full matrix elements in PBEsol, on HSE06's bands run on Li3BiZn2O6 (space group C2/m) finished: electron mobility μe (full matrix elements) = 86 cm²/Vs
full matrix elements in PBEsol, on HSE06's bands run on 2H-lead(II) iodide, carriers: electrons finished: electron mobility μe (full matrix elements) = 45 cm²/Vs
full matrix elements in PBEsol, on HSE06's bands run on Rb2MgSnO4 (space group P2/m), carriers: electrons finished: electron mobility μe (full matrix elements) = 110 cm²/Vs
full matrix elements in PBEsol, on HSE06's bands run on ordered Mg0.75Zn0.25O (space group Pm-3m), carriers: electrons finished: electron mobility μe (full matrix elements) = 290 cm²/Vs
full matrix elements in PBEsol, on HSE06's bands run on BaCdAsI (space group P-3m1), carriers: electrons finished: electron mobility μe (full matrix elements) = 240 cm²/Vs
full matrix elements in PBEsol, on HSE06's bands run on K2ZnPb (space group Cmcm), carriers: electrons finished: electron mobility μe (full matrix elements) = 95 cm²/Vs
full matrix elements in PBEsol, on HSE06's bands run on Na2CdO2 (space group I4/mmm), carriers: electrons finished: electron mobility μe (full matrix elements) = 57 cm²/Vs
full matrix elements in PBEsol, on HSE06's bands run on rock-salt BaTe (space group Fm-3m), carriers: electrons finished: electron mobility μe (full matrix elements) = 58 cm²/Vs
full matrix elements in PBEsol, on HSE06's bands run on CsKCdPb (space group P21/m), carriers: electrons finished: electron mobility μe (full matrix elements) = 67 cm²/Vs